Simulation summary

S at the Σ9 symmetric tilt GB in bcc Mo with boundary plane (221) and tilt axis [1-10], number of solute atoms per unit GB area = 1.12 nm⁻² by DFT (PBEsol) (remark: the same calculation in r2SCAN missed its lab check) → min. E_seg, E(most stable segregation site) − E(most stable site in bulk Mo) -2.39 eV
Al7BN8 in Cm, zirconium substituting for aluminum (Zr_Al), ordered alloy, Wyckoff position 4b, coordinated by 4 N at an average distance of 1.90 Å by r²SCAN with HSE06 band edges (remark: this method missed its lab check) → upper limit of the stable charge-state range 1 e, lowest thermodynamically stable charge state -1 e
amorphous HfO2 with 6.7 OH per nm², reaction O-H* + EtI → O-C2H5* + HI (EtI = iodoethane), 1.19 nm² cell by r²SCAN+rVV10 (remark: this method missed its lab check on barriers; one patch of a glass that a learned potential made; the saddle may be that of another motion) → energy barrier with respect to the adsorbed state 1.05 eV, TS energy relative to separated reactants 0.21 eV, max ΔE‡ from a minimum on the path 1.29 eV
c-boron nitride, titanium substituting for boron (Ti_B), charge +1, atom: B with 4 N at 1.53 to 1.57 Å, 2.6 Å from the defect by PBEsol ΔSCF on r²SCAN geometries (remark: such values missed their lab check, which had only other elements) → B 1s core-level binding energy shift from the defect-free crystal 0.79 eV
gaseous CHF2O, name: difluoromethoxy radical by r²SCAN-D4//ωB97X-D3(BJ) (remark: not checked against measurements) → first vertical ionization energy 12.78 eV, adiabatic ionization energy (rearranged cation) 7.42 eV, VEA 2.92 eV, vertical photodetachment energy of the anion 4.18 eV
amorphous InGaZnO_x (In/Ga/Zn molar ratio 1/3/6), random atom, defect-free by HSE06 ΔSCF on r²SCAN geometries (remark: not checked against measurements; a learned potential made the glass) → In 3d core-level shift (CLS) from the mean In 3d BE of the defect-free film, maximum across 8 sites 0.42 eV, 1σ spread of the In 3d core-level binding-energy shift over 8 sites 0.22 eV, site-averaged In 3d CLS in 5-fold oxygen coordination (3 sites, site BE minus mean In BE in the defect-free film) 0.13 eV, site-averaged In 3d CLS in 6-fold oxygen coordination (5 sites, site BE minus mean In BE in the defect-free film) 0.07 eV, mean shift in O 1s core-electron binding energy (ΔCEBE) across 32 sites, measured from the oxygen average in the defect-free film -0.01 eV, minimum ΔEB(O 1s) over 32 sites, referenced to the mean for O in the defect-free film -0.98 eV
diamond cubic silicon in Fd-3m, substitutional iodine dopant (I_Si), [defect] = 1×10²⁰ cm⁻³, q = +1, ignoring scattering from mobile carriers by HSE06 (partly with r²SCAN force constants) + T-matrix and Boltzmann transport (remark: the same calculation in r2SCAN missed its lab check on dopants that give free carriers; rough, as its electronic state depends on the k-points) → 200 K lattice thermal conductivity 77.3 W m-1 K-1, 400 K lattice thermal conductivity 47.7 W m-1 K-1, 600 K lattice thermal conductivity 35.5 W m-1 K-1
H-covered Ge(001)-2×1, strained by +1.5% in its plane, reaction H* + H* → H2(g) (recombinative desorption) at the two atoms of one dimer (Ge-H and Ge-H), 2.64 nm² cell by transition-state theory on HSE06-D3(BJ)//r²SCAN+rVV10 (remark: r2SCAN+rVV10 missed its lab check on barriers) → log₁₀ of the first-order rate constant for barrier crossing at 300 °C, in s⁻¹ -4.4, log₁₀ of the first-order rate constant for barrier crossing at 400 °C, in s⁻¹ -1.7, log₁₀ of the first-order rate constant for barrier crossing at 500 °C, in s⁻¹ 0.3
the (11-21)[1-100] symmetric tilt grain boundary in hcp Re by RPBE (remark: the same calculation in r2SCAN missed its lab check; sensitive to the k-points) → σGB (grain boundary energy) 0.203 J m⁻²
α-In2Se3-type Ga2Se3 bilayer with AbBcA BaCcB stacking and the fourfold-coordinated cations of both layers away from the interface, stacking notation starts at the bottom, capitals mark anions by rev-vdW-DF2 with spin-orbit coupling (remark: not checked against measurements) → ⟨φ⟩_top − ⟨φ⟩_bottom (layer averages of the electrostatic potential at the atoms) 52.1 mV
gas-phase ion-pair formation e⁻ + Mo(NtBu)Cl2 → MoCl2⁻ + NtBu⁺ (rearranged) + e⁻ by PBE0-D3(BJ)//ωB97X-D3(BJ) (remark: not checked against measurements) → thermochemical threshold at 0 K 8.33 eV
the gas-phase dissociative electron attachment e⁻ + MoOCl(OtBu) → MoOCl⁻ + OtBu by r²SCAN-D4//ωB97X-D3(BJ) (remark: not checked against measurements; a ground state's spin is unsure) → thermochemical threshold at 0 K 2.91 eV
dicobalt hexacarbonyl tert-butylacetylene adsorbed on hydroxylated bixbyite Y2O3(111), with 3.1 bridging OH per nm², 0.52 intact molecules per nm² by r²SCAN+rVV10 (remark: not checked against measurements) → adsorption energy E_ads (negative = exothermic) -1.97 eV
isolated system of one neutral arsenic atom and one neutral rhenium atom, positive sign corresponds to δ+ on Re, lowest electronic state obtained by scalar-relativistic r²SCAN → dipole moment at R = 0.35 Å 3.19 D, dipole moment at R = 0.4 Å 1.34 D, dipole moment at R = 0.45 Å -3.06 D, dipole moment at R = 0.5 Å -2.57 D, dipole moment at R = 0.6 Å -2.68 D, dipole moment at R = 0.7 Å -2.40 D
gas-phase dissociation Te(tBu) → Te + tBu by CCSD(T)//ωB97X-D3(BJ) (remark: not checked against measurements) → bond dissociation energy at 0 K 2.00 eV
Si(nPr)Cl3 adsorbed on β-Si3N4(0001) with 6.0 F and 6.0 NH per nm², 0.67 intact molecules per nm² by r²SCAN+rVV10 → adsorbate charge state from Bader charge analysis (net charge, electron gain negative) 0.03 e, adsorption-induced change in vacuum level, ΔE_vac -0.03 eV
CuAu-I ordered InGaAs2 in P-4m2, hafnium substituting for gallium (Hf_Ga), In and Ga in alternate (001) planes (the real alloy is mostly random), charge +1, atom: As with 1 Ga at 2.50 Å, 1 Hf at 2.58 Å and 2 In at 2.66 Å, 2.6 Å from the defect by r2SCAN meta-GGA → QTAIM atomic charge of As in the ground state -0.95 e, Bader charge difference Δq of As (defective minus pristine crystal) -0.26 e
amorphous InGaZnO_x (In/Ga/Zn molar ratio 2/2/1), Zn atom (bonded to 4 O; 2.50 Å from the defect) at interstitial H (charge +1; as a hydroxyl; nearest metals Ga at 2.3 Å, Zn at 2.5 Å, Zn at 2.9 Å, In at 3.0 Å and In at 3.1 Å) by LAK on r²SCAN geometries (remark: such values missed their lab check; a learned potential made the glass; the sign means little, as η is near 1) → ⁶⁷Zn C_Q 12.8 MHz
conversion of adsorbed Ti(NH)Cl2 to adsorbed Ti(HCl)NCl on the N/Ti-terminated TiN(100) surface by optB88-vdW//rev-vdW-DF2 (remark: the same calculation in rev-vdW-DF2 missed its lab check) → Ea from the adsorbed reactant 3.00 eV
Si–O bond-breaking reaction of the OH⁻ anion with the hafnium silicate cluster Si(OH)3-OHf(OH)3 in water, 3 added explicit waters, c(etchant) = 1 mol/L, along the associative path by LC-ωPBE-D3(BJ)/SMD//B3LYP-D4 (remark: this method missed its lab check; the change with temperature is unreliable; the metal has fewer neighbors than in many solids, so may react far more easily than its film; the metal may hold too few waters; forms with a further bridge, which can be much lower, were left out) → log10 of the reaction rate per bond in 1/s from the Eyring equation at 80 °C with 1 M etchant 0.9
a-Ta2O5 (4.7 OH/nm²) after the reaction O-H* + Ru(tmm)(CO)3 → O-Ru(CO)3(tmm·H)*, reaction Ru(CO)3(tmm·H)* + H2 → Ru(CO)2(tmm·H)(H2)* + CO, slab cell with a surface area of 1.27 nm² by r²SCAN+rVV10 (remark: not checked against measurements; a lower path may exist; one patch of a glass that a learned potential made; the slab has a lower form) → energy barrier with respect to the adsorbed state 1.35 eV, TS energy relative to separated reactants 1.05 eV
the gas-phase reaction Ru(EtCp)(dmpd) + H2 → Ru(dmpd)H + EtCpH, dmpd: 2,4-dimethylpentadienyl by PBE0-D3(BJ) → imaginary frequency of the transition state (absolute value) 926 cm^-1, d‡(H···H), breaking bond 1.338 angstrom, d(Ru-C) of the breaking bond in the transition state 2.415 angstrom, transition-state C-H bond length (bond being formed) 1.616 angstrom, transition-state Ru-H bond length (bond being formed) 1.619 angstrom
α-quartz silica, fluorine substituting for oxygen next to an oxygen vacancy defect (F_O–v_O), charge 0, spin 1/2, about C1 symmetry, nucleus: F with 1 Si at 1.59 Å, part of the defect, 2.83 Å from the atom with the most spin by r²SCAN on HSE06 geometries (remark: in a test radical the isotropic part was over 25% off the all-electron value) → isotropic part of the fluorine-19 hyperfine coupling 37.7 MHz, ¹⁹F axial hyperfine parameter (A∥ − a_iso)/2 7.48 MHz
gas-phase reaction SbH2(NiPr2) → SbH2 + NiPr2 by a collision-limit estimate on ωB97M-V//PBE0-D3(BJ) (remark: not checked against measurements) → common logarithm of an upper bound on the high-pressure-limit rate constant in s⁻¹ at 200 °C -2.4, common logarithm of an upper bound on the high-pressure-limit rate constant in s⁻¹ at 300 °C 1.3, common logarithm of an upper bound on the high-pressure-limit rate constant in s⁻¹ at 400 °C 3.9
wurtzite GaN with Y on 8.33% of the cation sites, (0001) film at +1% biaxial strain, one quasi-random Ga44Y4N48 cell, single domain by DFT-LDA (remark: not checked against measurements) → C11 311 GPa, C12 126 GPa, C13 107 GPa, C33 318 GPa, C44 88 GPa
N impurity at an interstitial site in the Σ75 asymmetric GB of fcc Cu, θ = 52.2°, (3 -4 0)/(2 -11 10), site no. 2 of 90 in order of increasing energy from a machine-learning potential, 1.04 solutes per nm² by r²SCAN + Landauer transport (remark: this method missed its lab check on pure metals' clean boundaries; may depend on the cell's size) → excess specific resistance relative to the clean boundary 0.109 fΩ m², areal resistance 0.304 fΩ m², average reflection probability R 26.2 %, areal Landauer conductance 0.8616 ×10¹⁵ S/m²
D022 Al3Ta(112) with a flat, clean surface, 1×1 surface unit cell by r2SCAN meta-GGA → surface interlayer relaxation Δd12/d0 (negative for contraction) 1.6 %
Hf0.5Zr0.5O2 with the monoclinic P21/c structure, Y acceptors on 6.25% of the cation sublattice, O-site vacancies (1.56%) providing charge compensation, σ = 0, single SQS configuration, Hf15Zr15Y2O63 by HSE06 on r²SCAN+rVV10 geometries (remark: not checked against measurements) → highest occupied energy level vs. that of the polar Pca2_1 polymorph, aligned on the anions 0.06 eV, CBO with respect to the polar Pca21 phase, aligned at the anions 0.40 eV
HfCl4 adsorbed on fluorinated bixbyite In2O3(111) with 10.1 F per nm², 0.56 intact molecules per nm² by RPBE-D3//r²SCAN+rVV10 (remark: not checked against measurements; one of several forms of this termination; a bond of the surface opens) → adsorption energy E_ads (negative = exothermic) -1.35 eV
the reaction N(CH3)3* → CH3N(CH2)CH3* + H* on Ni(111) by r²SCAN+rVV10//rev-vdW-DF2 (remark: the same calculation in rev-vdW-DF2 missed its lab check) → Ea from the adsorbed reactant 0.85 eV, ETS − E(gas-phase reactant) -0.44 eV
amorphous InGaZnO_x (In/Ga/Zn molar ratio 1/1/2), O atom (bonded to 1 Ga and 2 Zn; 3.43 Å from the defect) at an O vacancy holding one H (charge -1; as H on metal; the missing O was bonded to 2 In and 2 Zn; nearest metals In at 1.7 Å, Zn at 1.9 Å, Zn at 2.0 Å, Zn at 2.6 Å and Zn at 3.3 Å) by LAK on r²SCAN geometries (remark: such values missed their lab check; a learned potential made the glass; it may ionize in a larger cell; metals trap two of the electrons, and in HSE06 such forms are almost never as stable as charge +1; includes a lasting rearrangement of the glass) → nuclear quadrupole coupling constant C_Q of ¹⁷O 3.92 MHz
α-gallium nitride, interstitial zinc (Zn_i), lowest-energy state along the hop path by r2SCAN meta-GGA (remark: a rival form or path lies close; not checked against measurements) → trace of the relaxation volume tensor for q = +2, EF at the VBM 13.1 Å3, Ω_rel for q = +2 with EF at the conduction-band minimum 24.6 Å3